Calculated properties

Task: estimate the r2SCAN + spin-orbit coupling result for electrons in filled skutterudite ThRu4P12 (remark: The undoped crystal's own electrons and holes change the coefficient by 10 μV/K or more up to 10¹⁹ per cm³ at 300 K, up to 10²⁰ at 600 K and up to 10²⁰ at 900 K, and the second set's often at heavier doping and lower temperature too. Those values, of which some even have their sign reversed, hang on the gap, and on giving electrons and holes the same relaxation time. r2SCAN usually makes a gap too narrow. HSE06 gives these bands a gap of 0.37 eV).
Answer: Seebeck coefficient at 300 K (doping 1e+18 per cm³) -142 μV/K, Seebeck coefficient at 300 K (doping 1e+19 per cm³) -491 μV/K, Seebeck coefficient at 300 K (doping 1e+20 per cm³) -316 μV/K and Seebeck coefficient at 300 K (doping 1e+21 per cm³) -135 μV/K

Q: What does HSE06 hybrid DFT give for electrons in half-Heusler NdPdBi?
A: The Seebeck coefficient at 300 K (doping 1e+18 per cm³) is -562 μV/K, the Seebeck coefficient at 300 K (doping 1e+19 per cm³) is -367 μV/K, the Seebeck coefficient at 300 K (doping 1e+20 per cm³) is -175 μV/K and the Seebeck coefficient at 300 K (doping 1e+21 per cm³) is -41 μV/K.

Task: estimate the r2SCAN + spin-orbit coupling result for electrons in Sr2Ge3O8 (C2/m).
Answer: Seebeck coefficient at 300 K (doping 1e+18 per cm³) -370 μV/K, Seebeck coefficient at 300 K (doping 1e+19 per cm³) -183 μV/K and Seebeck coefficient at 300 K (doping 1e+20 per cm³) -54 μV/K

Task: estimate the r2SCAN + spin-orbit coupling result for holes in orthorhombic Cu2GeSe3 (Imm2) (remark: The undoped crystal's own electrons and holes change the coefficient by 10 μV/K or more up to 10²¹ per cm³ at 300 K, up to 10²¹ at 600 K and up to 10²¹ at 900 K, and the second set's often at heavier doping and lower temperature too. Those values, of which some even have their sign reversed, hang on the overlap, and on giving electrons and holes the same relaxation time. r2SCAN can close a real gap).
Answer: Seebeck coefficient at 300 K (doping 1e+18 per cm³) 3 μV/K, Seebeck coefficient at 300 K (doping 1e+19 per cm³) 3 μV/K, Seebeck coefficient at 300 K (doping 1e+20 per cm³) 7 μV/K and Seebeck coefficient at 300 K (doping 1e+21 per cm³) 25 μV/K

Q: What does r2SCAN + spin-orbit coupling give for holes in BiNbO4 (Cmc21)?
A: The Seebeck coefficient at 300 K (doping 1e+18 per cm³) is 671 μV/K, the Seebeck coefficient at 300 K (doping 1e+19 per cm³) is 473 μV/K, the Seebeck coefficient at 300 K (doping 1e+20 per cm³) is 279 μV/K and the Seebeck coefficient at 300 K (doping 1e+21 per cm³) is 123 μV/K.

Task: estimate the HSE06 + spin-orbit coupling result for holes in ZnIn2Te2S2 (P1).
Answer: Seebeck coefficient at 300 K (doping 1e+18 per cm³) 447 μV/K, Seebeck coefficient at 300 K (doping 1e+19 per cm³) 255 μV/K, Seebeck coefficient at 300 K (doping 1e+20 per cm³) 104 μV/K and Seebeck coefficient at 300 K (doping 1e+21 per cm³) 33 μV/K

Task: estimate the HSE06 + spin-orbit coupling result for holes in BaP3 (C2/m).
Answer: Seebeck coefficient at 300 K (doping 1e+18 per cm³) 568 μV/K, Seebeck coefficient at 300 K (doping 1e+19 per cm³) 371 μV/K, Seebeck coefficient at 300 K (doping 1e+20 per cm³) 189 μV/K and Seebeck coefficient at 300 K (doping 1e+21 per cm³) 90 μV/K

Task: estimate the HSE06 + spin-orbit coupling result for holes in MgCd2O3 (Cmc2_1).
Answer: Seebeck coefficient at 300 K (doping 1e+18 per cm³) 672 μV/K, Seebeck coefficient at 300 K (doping 1e+19 per cm³) 474 μV/K, Seebeck coefficient at 300 K (doping 1e+20 per cm³) 282 μV/K and Seebeck coefficient at 300 K (doping 1e+21 per cm³) 125 μV/K

Task: estimate the r2SCAN + spin-orbit coupling result for electrons in CaSeO4 (I4_1/a).
Answer: Seebeck coefficient at 300 K (doping 1e+18 per cm³) -418 μV/K, Seebeck coefficient at 300 K (doping 1e+19 per cm³) -226 μV/K and Seebeck coefficient at 300 K (doping 1e+20 per cm³) -77 μV/K

Task: estimate the HSE06 + spin-orbit coupling result for electrons in CdS (R3m).
Answer: Seebeck coefficient at 300 K (doping 1e+18 per cm³) -271 μV/K, Seebeck coefficient at 300 K (doping 1e+19 per cm³) -105 μV/K and Seebeck coefficient at 300 K (doping 1e+20 per cm³) -27 μV/K

Q: What does HSE06 + spin-orbit coupling give for electrons in HgGeTe (P3m1)?
A: The Seebeck coefficient at 300 K (doping 1e+18 per cm³) is -6 μV/K, the Seebeck coefficient at 300 K (doping 1e+19 per cm³) is -6 μV/K, the Seebeck coefficient at 300 K (doping 1e+20 per cm³) is -5 μV/K and the Seebeck coefficient at 300 K (doping 1e+21 per cm³) is -4 μV/K.

Task: estimate the HSE06 + spin-orbit coupling result for holes in Ti3Ni4Sb4 (I-42m).
Answer: Seebeck coefficient at 300 K (doping 1e+18 per cm³) 576 μV/K, Seebeck coefficient at 300 K (doping 1e+19 per cm³) 378 μV/K, Seebeck coefficient at 300 K (doping 1e+20 per cm³) 189 μV/K and Seebeck coefficient at 300 K (doping 1e+21 per cm³) 86 μV/K